Computed values

Crystal	Symmetry	System	Theory	Remark	E_f [eV]
PbRu₃O₈	Cmmm, #65	neutral oxygen vacancy defect (next to 1 O, 1 Pb and 2 Ru), 24-atom supercell, referenced to the pure elements	optB88-vdW	-	2.44
Hf₂CN	C2/m, #12	neutral hafnium vacancy defect (site 1 of 3), 24-atom supercell, referenced to the pure elements	PET-MAD-S 1.6 (machine-learned potential)	-	6.17
TiTaNbC3	Imm2	neutral Nb-on-Ti antisite, 30-atom cell, from the pure elements	DFT (PBE)	doubtful: it includes the strain energy of another functional's geometry	1.01
MAX-phase Ti₂AlN	-	neutral aluminum on the titanium site, 32-atom supercell, referenced to the pure elements	DFT (PBE)	doubtful: it includes the strain energy of another functional's geometry	1.95
ordered In₀.₅Al₀.₅P	P4̄m2, #115	neutral indium on the aluminum site, 32-atom supercell, referenced to the pure elements	DFT (PBE)	doubtful: it includes the strain energy of another functional's geometry	0.95
LiCrSSe	R3m, #160	neutral sulfur on the selenium site, 28-atom supercell, referenced to the pure elements	MACE-MPA-0 (machine-learned potential)	-	-0.25
Pt₃TeS₃Se₂	Cm, #8	neutral selenium on the sulfur site (site 2 of 3), 27-atom supercell, referenced to the pure elements	DFT (PBE)	doubtful: it includes the strain energy of another functional's geometry	0.07
Hf2Zr2N3	R3m	neutral N vacancy (next to 3 Hf and 3 Zr), 28-atom cell, from the pure elements	PET-OMAD-S (machine-learned potential)	-	3.29
Mg₂CdZn₂O₅	R3m, #160	neutral oxygen vacancy defect (site 2 of 5), 30-atom supercell, referenced to the pure elements	DFT (PBEsol)	-	5.37
inverse perovskite barium lithium fluoride	-	neutral interstitial fluorine, 40-atom supercell, referenced to the pure elements	DFT (PBE)	-	1.30
ordered Ge₀.₅Si₂.₅N₄	Pm, #6	neutral nitrogen vacancy defect (site 5 of 8), 28-atom supercell, referenced to the pure elements	PET-OMat-S (machine-learned potential)	-	4.95
HfTaCr₄N₆	P3m1, #156	neutral chromium on the tantalum site, 48-atom supercell, referenced to the pure elements	DFT (PBE)	not the ground state	1.02
galena (lead monosulfide)	-	neutral sulfur vacancy defect, supercell of 32 atoms, under sulfur-rich conditions	DFT (PBEsol)	-	2.09
IrMoO₅	Amm2, #38	neutral iridium vacancy defect, +1.2% biaxial epitaxial strain on (001) (ordered-phase indexing), 28-atom simulation cell, elemental phases as reference	LAK	doubtful: it includes the strain energy of another functional's geometry	2.78
WMoO6	P4mm	neutral Mo-on-W antisite, 32-atom cell, from the pure elements	DFT (LDA)	doubtful: it includes the strain energy of another functional's geometry	1.02
BC8 elemental silicon	-	neutral oxygen in an interstitial position, 32-atom supercell, referenced to the pure elements	DFT (PBE)	doubtful: it includes the strain energy of another functional's geometry	-2.72